{"formula": "tetragonal CoCu2Br4", "sg": "I-42m, tetragonal", "case": "(101) surface plane, 14.8-Å-thick slab", "xc": "MACE-MPA-0 (machine-learned potential)", "surface energy per unit area [J m-2]": 0.05}
{"formula": "AgGaOS", "sg": "P21/c", "case": "(001) surface, 11.6 Å film", "xc": "DFT (LDA)", "remark": "doubtful: it includes the strain energy of another functional's geometry", "surface energy per unit area [J m-2]": 0.61}
{"formula": "orthorhombic Ti3HfSi4", "sg": "Pmc21, orthorhombic", "case": "(110) surface plane, 8.3-Å-thick slab", "xc": "hybrid DFT (HSE06)", "remark": "doubtful: it includes the strain energy of another functional's geometry", "surface energy per unit area [J m-2]": 2.38}
{"formula": "MnPt7Ge2", "sg": "I4/mmm", "case": "(100) surface, 3.9 Å film", "xc": "DFT (PBEsol)", "surface energy per unit area [J m-2]": 1.89}
{"formula": "trigonal CsGeBiBr6", "sg": "P312, trigonal", "case": "(11-20) surface plane, 7.3-Å-thick slab", "xc": "DFT (r2SCAN)", "surface energy per unit area [J m-2]": 0.07}
{"formula": "monoclinic HgTl2Br4", "sg": "C2/m, monoclinic", "case": "(001) surface plane, 7.4-Å-thick slab", "xc": "DFT (r2SCAN)", "surface energy per unit area [J m-2]": 0.07}
{"formula": "monoclinic Sc5YS6", "sg": "C2/m, monoclinic", "case": "(010) surface plane, 16.5-Å-thick slab", "xc": "r²SCAN+SOC", "surface energy per unit area [J m-2]": 1.08}
{"formula": "hexagonal AgScGe", "sg": "P-6m2, hexagonal", "case": "(11-20) surface plane, 4.3-Å-thick slab", "xc": "PET-OMAD-S (machine-learned potential)", "remark": "doubtful", "surface energy per unit area [J m-2]": 1.25}